Task: estimate the optB88-vdW//r2SCAN+rVV10 result for an inhibitor layer of methoxytrimethylsilane (bound by SiMe3(OMe) → SiC4H11O* + ½ H2) on bare Mo(110) (1.54 nm² cell) (remark: r2SCAN+rVV10 missed its lab check on layers' densities and losses; its electronic state is in doubt).
Answer: reaction energy per molecule for raising the grafting density from 2.6 to 3.3 nm⁻² 0.77 eV

Task: estimate the r2SCAN+rVV10 on rev-vdW-DF2 geometries result for an ordered monolayer of the alcohol C18H38O (R-OH → RO* + ½ H2, R = octadecyl) on bare Ru(0001) (remark: not checked against measurements; a small difference, which magnifies errors).
Answer: incremental reaction energy per added molecule (3.97 → 4.54 nm⁻², negative if exothermic) -2.4 eV and incremental reaction energy per added molecule (4.54 → 5.29 nm⁻², negative if exothermic) -1.0 eV

Q: What does optB88-vdW//r2SCAN+rVV10 give for an inhibitor layer of octylphosphonic acid (bound by OctPO3H2 + OH* → PC8H18O3* + H2O) on a-SiO2 slab with 4.1 surface OH per nm² (1.45 nm² cell) (remark: r2SCAN+rVV10 missed its lab check on layers' densities and losses; one patch of a glass that a learned potential made; the slab has a lower form)?
A: The reaction energy per molecule for raising the grafting density from 0 to 0.7 nm⁻² is -1.49 eV, the reaction energy per molecule for raising the grafting density from 0.7 to 1.4 nm⁻² is -1.22 eV, the reaction energy per molecule for raising the grafting density from 1.4 to 2.1 nm⁻² is -0.95 eV, the reaction energy per molecule for raising the grafting density from 2.1 to 2.8 nm⁻² is -1.16 eV, the reaction energy per molecule for raising the grafting density from 2.8 to 3.4 nm⁻² is -0.55 eV and the reaction energy per molecule for raising the grafting density from 3.4 to 4.1 nm⁻² is -1.24 eV.

Task: estimate the optB88-vdW//r2SCAN+rVV10 result for an inhibitor layer of 1,3-dimethylimidazol-2-ylidene (bound by IMe → C5H7N2* + ½ H2) on bare tungsten(110) (1.48 nm² cell) (remark: r2SCAN+rVV10 missed its lab check on layers' densities and losses; the full layer is bonded otherwise than a lone molecule).
Answer: reaction energy per molecule for raising the grafting density from 2.7 to 3.4 nm⁻² -2.15 eV and reaction energy per molecule for raising the grafting density from 3.4 to 4 nm⁻² -1.16 eV

Q: What does ωB97M-V//r2SCAN+rVV10 give for an inhibitor layer of butanethiol (bound by BuSH + OH* → C4H9S* + H2O) on amorphous HfO2 with 6.7 OH per nm² (1.19 nm² cell) (remark: r2SCAN+rVV10 missed its lab check on layers' densities and losses; one patch of a glass that a learned potential made)?
A: The reaction energy per molecule for raising the grafting density from 0 to 0.8 nm⁻² is -0.24 eV, the reaction energy per molecule for raising the grafting density from 0.8 to 1.7 nm⁻² is -0.15 eV, the reaction energy per molecule for raising the grafting density from 1.7 to 2.5 nm⁻² is -0.18 eV, the reaction energy per molecule for raising the grafting density from 2.5 to 3.3 nm⁻² is -0.14 eV and the reaction energy per molecule for raising the grafting density from 3.3 to 4.2 nm⁻² is 0.43 eV.

Task: estimate the r2SCAN+rVV10 result for an inhibitor layer of ethanethiol (bound by EtSH → C2H5S* + ½ H2) on bare Cu(111) (1.48 nm² cell) (remark: this method missed its lab check on layers' densities and losses).
Answer: reaction energy per molecule for raising the grafting density from 0 to 0.7 nm⁻² -1.36 eV, reaction energy per molecule for raising the grafting density from 0.7 to 1.3 nm⁻² -1.41 eV, reaction energy per molecule for raising the grafting density from 1.3 to 2 nm⁻² -1.42 eV, reaction energy per molecule for raising the grafting density from 2 to 2.7 nm⁻² -1.39 eV, reaction energy per molecule for raising the grafting density from 2.7 to 3.4 nm⁻² -1.47 eV and reaction energy per molecule for raising the grafting density from 3.4 to 4 nm⁻² -1.36 eV

Task: estimate the ωB97M-V//r2SCAN+rVV10 result for an inhibitor layer of hexanethiol (bound by HexSH + OH* → C6H13S* + H2O) on amorphous Al2O3 with 7.2 OH per nm² (1.11 nm² cell) (remark: r2SCAN+rVV10 missed its lab check on layers' densities and losses; one patch of a glass that a learned potential made; the slab has a lower form).
Answer: reaction energy per molecule for raising the grafting density from 0 to 0.9 nm⁻² -0.23 eV, reaction energy per molecule for raising the grafting density from 0.9 to 1.8 nm⁻² -0.12 eV, reaction energy per molecule for raising the grafting density from 1.8 to 2.7 nm⁻² -0.16 eV, reaction energy per molecule for raising the grafting density from 2.7 to 3.6 nm⁻² 0.05 eV, reaction energy per molecule for raising the grafting density from 3.6 to 4.5 nm⁻² -0.28 eV and reaction energy per molecule for raising the grafting density from 4.5 to 5.4 nm⁻² 0.70 eV